Compound & Space group & Functional & Remark & Result \\
\hline
rhombohedral La$_2$AsTe & R$\bar{3}$m, #166 & DFT (PBEsol) & - & product of resistivity and electron mean free path, averaged over directions 22.07 10⁻¹⁶ Ω m²; product of resistivity and electron mean free path in the ab plane 20.02 10⁻¹⁶ Ω m²; (ρλ)_c 27.75 10⁻¹⁶ Ω m²; ν$_{VRH}$ 0.272; polycrystalline longitudinal elastic wave velocity v$_l$ 4.170 km s⁻¹; transverse sound velocity v$_t$ of the polycrystalline aggregate 2.333 km s⁻¹ \\
LaScCu₂ & P4/mmm, no. 123 & DFT (PBEsol) & - & product of resistivity and electron mean free path, averaged over directions 9.722 10⁻¹⁶ Ω m²; product of resistivity and electron mean free path in the ab plane 8.706 10⁻¹⁶ Ω m²; (ρλ)_c 12.68 10⁻¹⁶ Ω m²; ν$_{VRH}$ 0.317; polycrystalline longitudinal elastic wave velocity v$_l$ 4.198 km s⁻¹; transverse sound velocity v$_t$ of the polycrystalline aggregate 2.173 km s⁻¹ \\
rhombohedral SrMgPd$_2$ & R$\bar{3}$m, #166 & DFT (PBEsol) & - & product of resistivity and electron mean free path, averaged over directions 13.64 10⁻¹⁶ Ω m²; product of resistivity and electron mean free path in the ab plane 11.10 10⁻¹⁶ Ω m²; (ρλ)_c 25.14 10⁻¹⁶ Ω m²; ν$_{VRH}$ 0.264; polycrystalline longitudinal elastic wave velocity v$_l$ 3.691 km s⁻¹; transverse sound velocity v$_t$ of the polycrystalline aggregate 2.089 km s⁻¹ \\
Sc2ZrZn & P4/mmm & DFT (PBEsol) & doubtful & product of resistivity and electron mean free path, averaged over directions 13.32 10⁻¹⁶ Ω m² \\